DFT results

## HfSn$_2$S$_2$Se$_4$, point defect N$_{\mathrm{S}}$ in a sheet, 1 in 6
DFT-r2SCAN results
electron work function: 6.36 eV

## Sr$_3$AuIn$_3$Ge$_2$(10$\bar{1}$0) surface (P$\bar{6}$2m, No. 189), 19.6 Å film
BLYP results
electron work function: 1.86 eV

## FeIr$_2$Rh(100) surface (I$\bar{4}$m2, No. 119), 5.6 Å film
BEEF-vdW results
electron work function: 5.27 eV

## CaPtZnAl$_2$(100) surface (I4mm, No. 107), 12.4 Å film
mBEEF results
electron work function: 4.05 eV

## MoCo$_2$Pt, thin (100)-oriented layer, about 7 Å thick, with Ni for the outermost Co
DFT-PBEsol results
electron work function: 5.00 eV

## RuRh2 (I4/mmm), (001) surface, 22.7 Å film
DFT-PBEsol results
electron work function: 4.96 eV

## CrCuAl (P4/nmm), (100) surface, 8.8 Å film
DFT-PBEsol results
electron work function: 4.18 eV

## Fr2WBr6 (Fm-3m), (1 1 1) slab, film 12.3 angstroms in thickness
r2SCAN+rVV10 results
electron work function: 4.06 eV

## Ti$_3$InN(100) surface (C2/m, No. 12), 8.9 Å film
DFT-HSE06 results
electron work function: 3.95 eV

## TaRh$_2$(001) surface (Cmcm, No. 63), 9.7 Å film
DFT-HSE06 results
electron work function: 4.62 eV

## Cs2BiF6 (Fm-3m), (111) surface, 5.4 Å film
DFT-r2SCAN results
electron work function: 5.49 eV

## HfN (P63/mmc), (10-10) surface, 8.1 Å film
DFT-PBEsol results
electron work function: 3.80 eV
expt.: HfN (Fm-3m): work function = 3.7 eV